Formula; Space group; Functional; Result
BaPtCuZn intermetallic; R3m, no. 160; r2SCAN meta-GGA; "unscreened plasma energy of free electrons 4.20 eV; least unscreened plasma energy over polarisations 2.32 eV; lowest plasmon 6.48 eV; plasmonic quality −ε1/ε2 at 633 nm 0.50; sunlight absorbed by an opaque piece 41 %; daylight through a 10 nm film 41 %"
HfTi₃Fe₄ intermetallic; P4/mmm, no. 123; r2SCAN meta-GGA; "field gradient Vzz (Hf) 0.81 ×10²¹ V/m²; field gradient's asymmetry (Hf) 0.00; quadrupole coupling size (Hf) 65.8 MHz; highest NQR line (Hf) 14.1 MHz; field gradient Vzz (Fe) -0.04 ×10²¹ V/m²; field gradient's asymmetry (Fe) 0.62"
(H3O)C2O2Cl3·5H2O; P-1; r2SCAN+rVV10; "mean Bader charge (C) 1.12 e; mean Bader charge (H) 0.65 e; mean Bader charge (O) -1.27 e; mean Bader charge (Cl) -0.17 e"
C₅H₄Cl₂Cu₃N₃; P2₁/m, no. 11; r2SCAN+rVV10 shifted to the HSE06 gap; "calculated onset above band gap 0.09 eV; onset of direct absorption at 10 per μm 3.48 eV; direct absorption at 589 nm 0.00 per μm; efficiency of an ideal solar cell 0.5 μm thick by direct absorption 15.9 %"
NaCdZnF6; P42nm; r2SCAN meta-GGA; "nearest neighbours (Zn–F) 1.94 Å; nearest neighbours (Cd–F) 2.15 Å; nearest neighbours (Na–F) 2.20 Å"
CaLa₂Cr₂Ti₂O₁₂; C2, no. 5; r2SCAN+U; "elastic constant (C44) 92.5 GPa; elastic constant (C55) 106 GPa; elastic constant (C66) 92.6 GPa; elastic constant (C15) -5.8 GPa; elastic constant (C25) -1.6 GPa; elastic constant (C35) 4.6 GPa"
LaYMg intermetallic; I4mm, no. 107; r2SCAN meta-GGA; formation energy -0.06 eV per atom
ScMg₂Pd₅ intermetallic; I4/mmm, no. 139; r2SCAN meta-GGA; "permittivity at 633 nm (ε1) 5.1; permittivity at 633 nm (ε2) 21"
Hg₄Te₃Se; Pmn2₁, no. 31; r2SCAN+rVV10; "field gradient Vzz (Se) 1.12 ×10²¹ V/m²; field gradient's asymmetry (Se) 0.88"
ZrMnAl₅ intermetallic; P4/mmm, no. 123; r2SCAN meta-GGA; "states at the Fermi level per eV per atom of its element (Zr 4d) 0.55; states at the Fermi level per eV per atom of its element (Mn 3d) 0.62; states at the Fermi level per eV per atom of its element (Al 3p) 0.14"
sodium cadmium uranium sulfide Na₂CdUS₄; P2/m, no. 10; r2SCAN shifted to the HSE06 gap; "refractive index at 589 nm (at 37° from c) 2.17; refractive index at 589 nm (at 17° from a) 2.32; refractive index at 589 nm (along b) 2.45"
Ca₃AgGa₃Sn₂ intermetallic; P-62m, no. 189; r2SCAN meta-GGA; "reflectance (450 nm) 56 %; reflectance (550 nm) 65 %; reflectance (633 nm) 66 %; reflectance (650 nm) 65 %"
Y₂NiAuGa₄ intermetallic; Amm2, no. 38; r2SCAN meta-GGA; mean interband ε2 from 800 to 2500 nm 28
MgHf₃ intermetallic; I4/mmm, no. 139; r2SCAN meta-GGA; "permittivity at 633 nm (ε1) -2.1; permittivity at 633 nm (ε2) 21"
Ag₂Zn₉Ga intermetallic; P4/mmm, no. 123; r2SCAN meta-GGA; "mean Bader charge (Ag) -0.36 e; mean Bader charge (Zn) 0.09 e; mean Bader charge (Ga) -0.14 e"
C6H14ClNO5; P21; r2SCAN+rVV10; "mean Bader charge (C) 0.57 e; mean Bader charge (H) 0.31 e; mean Bader charge (O) -1.17 e; mean Bader charge (N) -1.16 e; mean Bader charge (Cl) -0.75 e"
yttrium bismuth arsenide Y₅Bi₄As; I4/mmm, no. 139; r2SCAN+rVV10; "colour CIELAB (L*) 70; colour CIELAB (a*) -1; colour CIELAB (b*) 1; colour CIELAB (C*) 2"
potassium lanthanum titanium oxide KLaTi₂O₆; C2/c, no. 15; r2SCAN meta-GGA; "electron mass (at 3° from c) 2.9 m_e; electron mass (along b) 10 m_e; electron mass (at 3° from the normal to the bc plane) 14 m_e"
Ba₆Sn₂OS; Fm-3m, no. 225; r2SCAN+rVV10; "sunlight absorbed by an opaque piece 61 %; daylight through a 10 nm film 36 %; mean interband ε2 from 800 to 2500 nm 12"
Rb2Sb4O11; C2/m; HSE06 hybrid DFT; calculated band gap 3.86 eV
Ir3AuZn4; I4/mmm; r2SCAN meta-GGA; "mean Bader basin volume (Ir) 18.1 Å³; mean Bader basin volume (Au) 18.0 Å³; mean Bader basin volume (Zn) 9.8 Å³"
rubidium copper thorium selenide RbCuThSe₃; Cmcm, no. 63; r2SCAN+rVV10; "mean Bader basin volume (Rb) 27.7 Å³; mean Bader basin volume (Cu) 15.2 Å³; mean Bader basin volume (Th) 21.4 Å³; mean Bader basin volume (Se) 35.4 Å³"
C₁₀H₁₆Cl₅Cu₃N₄Se₂; C2/c, no. 15; r2SCAN+rVV10; "electrons per atom (filled shells, N 2p) 2.6; band centre from the valence band top (filled shells, N 2p) -7.36 eV; electrons per atom (filled shells, H 1s) 0.6; band centre from the valence band top (filled shells, H 1s) -7.49 eV; electrons per atom (filled shells, Cu 3d) 9.8; band centre from the valence band top (filled shells, Cu 3d) -1.09 eV"
palladium copper germanide Pd₈Cu₂Ge; C2/m, no. 12; r2SCAN meta-GGA; "plasma frequency 3.51 eV; rms Fermi velocity 3.06 ×10⁵ m/s; resistivity times mean free path 15.8 ×10⁻¹⁶ Ω m²; lowest plasma frequency 2.99 eV; highest plasma frequency 4.14 eV; resistivity times mean free path along best axis 12.8 ×10⁻¹⁶ Ω m²"